Computed values

We ran DD-PBE0 on HSE06 geometries on a vacancy of Hf in HfZrO4 (Pc) (polar orthorhombic phase, Hf and Zr in alternate (001) planes, charge -1, spin 1/2, about C1 symmetry, nucleus: Zr with 7 O at 2.05 to 2.33 Å, 4.18 Å from the atom with the most spin) (remark: the state is in doubt) and found that its quadrupolar coupling constant of ⁹¹Zr is -26.0 MHz and its net spin within the atom's Voronoi cell is 0.000 electrons.
When H in an interstitial position next to an O interstitial in baddeleyite (zirconia) (charge 0, spin 1/2, about C1 symmetry, nucleus: Zr with 8 O at 2.06 to 2.36 Å, 4.26 Å from the atom with the most spin) is calculated with r2SCAN on HSE06 geometries (remark: this charge is never the stable one), the quadrupolar coupling constant of ⁹¹Zr is -28.6 MHz and the net spin within the atom's Voronoi cell is 0.009 electrons.